Crystal; Symmetry; Theory; Lattice constant a [Å]; Lattice constant c [Å]
PtPd3; I4/mmm; DFT-r2SCAN; 3.921; 7.790